Computed values

Within PBEsol, Ti3W2V (P4/mmm) (remark: not the ground state; doubtful) is found to have an electronic density of states near the Fermi level (within about 0.2 eV) of 1.838 states/eV per atom, a G$_{H}$ of 37.09 GPa, a Hill-averaged Young's modulus of 104.2 GPa, a second-order elastic constant C$_{11}$ of 231.4 GPa, a second-order elastic constant C$_{12}$ of 159.9 GPa and a second-order elastic constant C$_{13}$ of 156.6 GPa.